Simulation summary

Sn2SiGe3 (space group P3m1, trigonal), neutral O_i, supercell size: 24 atoms by DFT-PBEsol => density of states within about 0.4 eV of the Fermi level 0.067 states/eV per atom
EuF2 (space group Fm-3m, cubic), (111) face, 10.0 Å thick film by DFT-PBEsol (remark: doubtful) => density of states within about 0.2 eV of the Fermi level 0.377 states/eV per atom, spin polarisation near the Fermi level 87.99 %
Hf3Ta3BC5 (space group P1, triclinic) by DFT (r2SCAN) => density of states within about 0.4 eV of the Fermi level 0.244 states/eV per atom
Li4GeS4 (space group Cmcm, orthorhombic) by rSCAN => mean electron mass 0.66 electron masses
Ga4Al2P3N3 (space group C222) by AM05 => volume 15.2 Å³ per atom
In2SeS (space group R3m), sheet, 3 layers by PBE+D3(BJ) (remark: doubtful) => electron affinity 4.57 eV
GaAl4As5 (space group Imm2, orthorhombic), neutral v_As (next to 4 Al), supercell size: 30 atoms by PW91 (remark: doubtful: the moment doesn't fit the electron count, so bands are partly filled on this k-mesh) => net spin moment of the cell 0.884 μB, largest spin moment on one atom 0.047 μB
Ba2ZrTiO6 (space group Fm-3m), neutral Ba vacancy, 40-atom cell by DFT-PBEsol (remark: doubtful: the moment doesn't fit the electron count, so bands are partly filled on this k-mesh) => net spin moment of the cell 0.666 μB, largest spin moment on one atom 0.031 μB
CoAg3Al6 (space group P3m1, trigonal), Pb_Al (next to 1 Co), sublattice concentration 1/18 by optB88-vdW => density of states within about 0.4 eV of the Fermi level 0.296 states/eV per atom
InAlO3 (space group R-3, rhombohedral), N_O, sublattice concentration 1/24 by DFT-PBEsol => net spin moment of the cell 0.999 μB, largest spin moment on one atom 0.494 μB
tetragonal spinel NiCr2O4, Sb_Ni, sublattice concentration 1/4 by DFT-PBEsol => density of states within about 0.4 eV of the Fermi level 0.431 states/eV per atom, spin polarisation near the Fermi level 96.43 %, net spin moment of the cell 19 μB, largest spin moment on one atom 2.772 μB
Li2Ga2SiGe (space group P-4m2, tetragonal), neutral v_Si, supercell size: 24 atoms by DFT-PBEsol => density of states within about 0.4 eV of the Fermi level 0.151 states/eV per atom